Formula	System	Method	Remark	Result
gas-phase reaction SnMe(NMe2)3 + HF → SnF(NMe2)3 + CH4	-	ωB97M-V//PBE0-D3(BJ)	not checked against measurements	enthalpy of reaction at 298 K -84.5 kJ/mol; ΔGr at 298 K and 1 bar -84 kJ/mol; ΔGr at 500 K and 1 bar -83 kJ/mol; ΔGr at 700 K and 1 bar -82 kJ/mol
gas-phase reaction Hf(MeCp)2(CH3)2 + SiH3NHSiH3 → Hf(N(SiH3)2)(MeCp)2(CH3) + CH4	second reactant: a molecular model of an imide bridge; surface modeled: silicon nitride	ωB97M-V//ωB97X-D3(BJ)	not checked against measurements	ΔH_rxn at 298 K -130.2 kJ/mol; Gibbs free energy change for the reaction at 100 °C and 1 bar -105.0 kJ/mol; Gibbs free energy change for the reaction at 200 °C and 1 bar -98.2 kJ/mol; Gibbs free energy change for the reaction at 300 °C and 1 bar -91.2 kJ/mol; Gibbs free energy change for the reaction at 400 °C and 1 bar -84.2 kJ/mol